formula, space group, case, method, remark, result
pentatitanium trisilicide, P63/mcm, "Ti-site vacancy, Wyckoff multiplicity 6, site symmetry m2m", PBEsol + dilute-defect thermodynamics, the same calculation in r2SCAN missed its lab check on diffusion in compounds, "apparent defect formation energy at 300 °C, stoichiometric composition 3.60 eV; Arrhenius formation energy at 300 °C in Si-rich material (0.2 at.% excess Si) 2.73 eV; Arrhenius formation energy at 300 °C in Ti-rich material (0.2 at.% excess Ti) 4.14 eV"
gaseous BrNO, -, name: nitrosyl bromide, ωB97M-V without VV10//ωB97X-D3(BJ), not checked against measurements, isotropic static electronic polarizability 6.30 Å³
amorphous InGaZnO4 (cooled at 270 K/ps), -, "O atom (bonded to 1 In, 1 Ga and 1 Zn; 3.52 Å from the defect) at an O vacancy holding two H (charge 0; as two H on metals; the missing O was bonded to 2 In, 1 Ga and 1 Zn; nearest metals Ga at 1.8 Å, In at 2.2 Å, In at 2.3 Å, Zn at 2.3 Å and In at 3.6 Å)", r2SCAN, not checked against measurements; a learned potential made the glass; with the core hole its sign may differ, initial-state O 1s core-level binding energy shift relative to the O average in the defect-free film -0.42 eV; defect-induced initial-state shift in the O 1s binding energy of the same atom 0.02 eV
gaseous BH(AsH3), -, name: (arsine)hydridoboron, CCSD(T)//ωB97X-D3(BJ), not checked against measurements, vertical electron detachment energy of the rearranged anion 0.76 eV